Calculations on Ag in Fm-3m (+1.5% shear strain between [001] and [110]) with PBEsol yield an average band velocity magnitude at EF of 14.12 10⁵ m/s, a directionally averaged bare plasma frequency of 9.197 eV, a bulk resistivity × MFP, directional mean of 8.365 10⁻¹⁶ Ω m² and a shear stress σs of 0.407 GPa. Experiment gives unstrained Ag (Fm-3m) a plasma energy of 9.1 eV (Drude, interband term separate).

Calculations on AuCu3-type YIn3 in Pm-3m (-3% biaxial strain in the (001) plane) with PBE (remark: doubtful) yield an average band velocity magnitude at EF of 6.791 10⁵ m/s.